Formula	Case	Functional	Remark	Result
fluorinated bixbyite In2O3(111) at a bridging F coverage of 3.4 nm⁻²	surface In atom (bonded to 5 O; 1.2 Å below the surface's top heavy atom; one of 3 alike)	r2SCAN ΔSCF on r2SCAN+rVV10 geometries	its lab check passed, but had no case like this	XPS chemical shift of In 3d5/2 from the substrate component 0.16 eV; In 3d5/2 CLS in the initial-state approximation, relative to the substrate peak 0.06 eV; final-state term of ΔEB(In 3d5/2) relative to the substrate peak 0.10 eV
a-InGaZnO4 with OH coverage of 6.9 nm⁻²	surface In atom (bonded to 5 O; 4.1 Å below the adsorbate-free surface's top heavy atom; one of 2 alike) beside the adsorbed product of the step O-H* + O-Mg(C5H5)* → (O)2Mg* + CpH (earlier: MgCp2 binds at O-H and loses Cp as CpH), adsorbed at an areal density of 0.86/nm²	HSE06 ΔSCF on r2SCAN+rVV10 geometries	its lab check passed, but had no case like this; one small patch, and a learned potential made the glass; the surface is metastable, as it has a lower form; the product may have lower forms	XPS chemical shift of In 3d5/2 from the substrate component -0.02 eV
α-cristobalite SiO2(101) with 4.9 single silanols per nm²	In atom (in C5H14InO; bonded to 2 C and O, and to O of the surface) of reacted InMe2(OiPr) (turned into C5H14InO (with H from the slab, on O)), coverage 0.61 per nm²	PBEsol ΔSCF on r2SCAN+rVV10 geometries	not checked against measurements; other products may be lower	core-level In 3d5/2 binding-energy shift (relative to In bonded to O and 2 C in gaseous InMe2(OiPr)) -0.29 eV
pristine Rh(111)	In atom (in ClIn; bonded to Cl, and to 3 Rh of the surface) of reacted InCl3 (split into ClIn (on Rh) and 2 × Cl (on Rh)), adsorbed at an areal density of 1.01/nm²	RPBE ΔSCF on r2SCAN+rVV10 geometries	not checked against measurements; other products may be lower	indium 3d5/2 core-electron binding energy shift (ΔCEBE) from In bonded to 3 Cl in gaseous InCl3, after addition of the work function of the surface without adsorbate -4.20 eV
clean Si(100)-p(2×2) surface with asymmetric dimers	In atom (bonded to Cl, and to 2 Si of the surface) of intact adsorbed InCl3, adsorbed at an areal density of 0.85/nm²	PBEsol ΔSCF on r2SCAN+rVV10 geometries	not checked against measurements; partly dissociated, with a bond stretched by over 18%; at best metastable, as a reacted form is lower	ΔBE(In 3d5/2) vs. gas-phase InCl3 (reference In bonded to 3 Cl) -3.85 eV
bare InP(110)	surface In atom (bonded to 3 P, and to O of the adsorbate; 0.5 Å below the adsorbate-free surface's top heavy atom) beside intact adsorbed EtOH, coverage 0.68 per nm²	r2SCAN ΔSCF on r2SCAN+rVV10 geometries	its lab check passed, but had no case like this	XPS chemical shift of In 3d5/2 from the substrate component 0.11 eV; In 3d5/2 CLS in the initial-state approximation, relative to the substrate peak -0.15 eV; final-state term of ΔEB(In 3d5/2) relative to the substrate peak 0.26 eV
Mo(110)-(2×1) with 0.5 ML of O in threefold hollow sites	In atom (bonded to 3 C, and to O of the surface) of intact adsorbed InMe3, adsorbed at an areal density of 0.89/nm²	PBEsol ΔSCF on r2SCAN+rVV10 geometries	not checked against measurements; at best metastable, as a reacted form is lower	core-level In 3d5/2 binding-energy shift (relative to In bonded to 3 C in gaseous InMe3, after adding the adsorbate-free surface's work function) -1.82 eV
pristine Ru(0001)	In atom (in C2H6In; bonded to 2 C, and to 3 Ru of the surface) of the adsorbed product of the step InMe3 → InMe2* + Me*, adsorbed at an areal density of 0.99/nm²	RPBE ΔSCF on r2SCAN+rVV10 geometries	not checked against measurements; the product may have lower forms	core-level In 3d5/2 binding-energy shift (relative to In bonded to 3 C in gaseous InMe3, after adding the adsorbate-free surface's work function) -2.07 eV
hydroxylated α-Al2O3(0001), with 15.3 bridging OH per nm²	In atom (in C2H6In; bonded to 2 C, and to 2 O of the surface) of the adsorbed product of the step O-H* + InMe3 → O-InMe2* + CH4, coverage 0.73 per nm²	HSE06 ΔSCF on r2SCAN+rVV10 geometries	not checked against measurements; the product may have lower forms	In 3d5/2 BE shift (ref. In with 3 C neighbors in InMe3 gas) -1.68 eV
pristine W(110)	In atom (in CH3In; bonded to C, and to 4 W of the surface) of reacted InMe3 (split into CH3In (on W) and 2 × CH3 (on W)), adsorbed at an areal density of 0.88/nm²	PBEsol ΔSCF on r2SCAN+rVV10 geometries	not checked against measurements; other products may be lower	core-level In 3d5/2 binding-energy shift (relative to In bonded to 3 C in gaseous InMe3, after adding the adsorbate-free surface's work function) -2.05 eV
F-terminated m-HfO2(-111) (18.3 F nm⁻²)	In atom (in C2H6In; bonded to 2 C, and to 2 F of the surface) of reacted InMe3 (split into C2H6In (on F) and CH3 (on Hf)), adsorbed at an areal density of 0.76/nm²	r2SCAN ΔSCF on r2SCAN+rVV10 geometries	not checked against measurements; the surface is metastable, as it has a lower form; other products may be lower	In 3d5/2 BE shift (ref. In with 3 C neighbors in InMe3 gas) 1.63 eV; initial-state part of the In 3d5/2 shift (relative to In bonded to 3 C in gaseous InMe3) 2.45 eV; final-state (screening) part of the In 3d5/2 shift (relative to In bonded to 3 C in gaseous InMe3) -0.82 eV